Simulation summary

Crystal & Symmetry & Theory & Remark & Energy relative to the Fdd2 structure [meV/atom] \\
\hline
GeSe2 & P63/mmc & r2SCAN & doubtful: it includes the strain energy of another functional's geometry & 425.7 \\